## O vacancy with added F near the GeO<sub>2</sub>/Ge(001) interface, in the amorphous GeO<sub>2</sub>, 0.4 Å away from interface 1
DFT-r2SCAN results
remark: one site in one model; shallow levels aren't counted
stable charge state at the Ge VBM: 1 e
q at E<sub>F</sub> = E<sub>CBM</sub> of Ge: 0.00 e